DFT results

InBP₂ (112̄0) surface in P3m1, 7.3 Å film by PBE+D3(BJ) => electron affinity (EA) 4.24 eV
Cs2NaScF6 in Fm-3m, (110) surface, 6.1 Å film by DFT-LDA => electron affinity (EA) 1.99 eV
indium nitride (110) surface in F4̄3m, 12.5 Å film by TPSS => electron affinity (EA) 4.71 eV; vs experiment: InN (P63mc): electron affinity = 5.8 eV
germanium monosulfide, neutral Ge antisite on the S site in a sheet, 32-atom cell by HSE06@PBE => electron affinity (EA) 4.01 eV
NaCuCl₂ (112̄0) surface in P3m1, 8.1 Å film by r2SCAN+D3(BJ) => electron affinity (EA) 2.07 eV
α-copper indium diselenide (110) surface, 4.1 Å film by HSEsol => electron affinity (EA) 3.96 eV; vs experiment: CuInSe2 (chalcopyrite, I-42d): electron affinity = 4.58 eV (300 K)
2H-zinc sulphide (112̄0) surface, 9.5 Å film by HSE06@PBE => electron affinity (EA) 3.12 eV; vs experiment: ZnS (phase not stated): electron affinity = 3.9 eV (300 K)
MgHgBr₄, 2D form by HSE06@PBE => electron affinity (EA) 4.60 eV